Calculated properties

With r2SCAN, we obtain for a neutral vacant Ag site (Va_Ag) (site 1 of 4) in Ag7In3 (P-1) (cell size N_atoms = 30) a mean outward displacement of first-shell atoms from the defect site of -0.046 Å and a largest host-atom relaxation distance of 0.211 Å.

With r2SCAN, we obtain for Au substituting for Hg in Mg3Cd2HgS6 (P3m1) (1 in 4) a substitution energy E_sub of 1.32 eV.

Calculations on an As-on-Se substitution (As_Se) (2-fold site) in Ga5P3Se3 (Pm) (1-in-9 replacement) with r2SCAN yield a substitution energy E_sub of 1.62 eV.

With PBEsol, we obtain for ZrRh8Sb2 (Immm) an electronic DOS in a window of about ±0.4 eV centered on the Fermi energy of 0.801 states/eV per atom.

With r2SCAN+rVV10, we obtain for a neutral vacant Se site (Va_Se) (site 3 of 4) in Hf3PtS4Se4 (Cm) (cell size N_atoms = 24) a calculated energy separation between the highest filled and lowest empty states of 0.094 eV.

With r2SCAN+SOC, we obtain for the (11-20) surface of TiAuAl (P-6m2) (6.5 Å film) an electronic DOS in a window of about ±0.2 eV centered on the Fermi energy of 1.043 states/eV per atom.

With BEEF-vdW, we obtain for an Ir2O2F3(001) slab (C2/c) (13.6 Å thick layer) (remark: doubtful: it includes the strain energy of another functional's geometry) a surface formation energy of 1.26 J/m2.

Calculations on a neutral Se-on-Na antisite (Se_Na) in NaAlSe2 (C2/m) (cell size N_atoms = 48) with MS1 yield a M_tot per cell of 1 Bohr magnetons and a maximum atom-resolved spin moment of 0.380 Bohr magnetons.

Calculations on a freestanding sheet of SrGe2P2 (R-3m) (1 ML) with r2SCAN+rVV10 yield an average nearest-neighbor distance of 2.602 Å, a vertical distance between the top and bottom atoms of 6.559 Å and a length of lattice vector a of 3.789 Å.

Calculations on a Sr-on-La substitution (Sr_La) in LaIr2Al3 (P6/mmm) (1-in-6 replacement) with r2SCAN-L (remark: doubtful: it includes the strain energy of another functional's geometry) yield a substitution energy E_sub of 1.06 eV.

With PBEsol, we obtain for the (100) surface of Fr2NbSeBr5 (I4mm) (15.1 Å film) an ionization potential (IP) of 6.02 eV.

With GW (G0W0 from r2SCAN), we obtain for As substituting for Sb (site 1 of 3) in Al2PSb (Cm) (11.1% As) a calculated largest eigenvalue gap in the neighborhood of the Fermi level of 1.521 eV and a calculated energy separation between the highest filled and lowest empty states of 1.521 eV.

Calculations on the neutral Au self-interstitial (Au_i) in Ca3Au4Zn2In2 (P-3m1) (cell size N_atoms = 33) with PBEsol yield an electronic DOS in a window of about ±0.4 eV centered on the Fermi energy of 0.439 states/eV per atom.

Calculations on a MgZrRh(100) slab (P4/nmm) (9.7 Å thick layer) with r2SCAN yield an electronic DOS in a window of about ±0.2 eV centered on the Fermi energy of 0.585 states/eV per atom.

With optB86b-vdW, we obtain for a Cd-on-Sb substitution (Cd_Sb) (3-fold site) in Sb4Te3 (R-3m) (1-in-16 replacement) (remark: doubtful: it includes the strain energy of another functional's geometry) a substitution energy E_sub of 0.54 eV.

Calculations on an Al-on-Sn substitution (Al_Sn) in UAu2Sn (R-3m) (1-in-8 replacement) with PBEsol yield a substitution energy E_sub of -0.13 eV.